1. Ag1 Al1 S4 Zn2 (I-42m, tetragonal): r²SCAN+D3(BJ) electron band mass 0.22 m0
2. Ga1 La1 Si2 (P-3m1, trigonal), at the lattice parameters of LaAlSi2: SCAN calculated bandgap 0.00 eV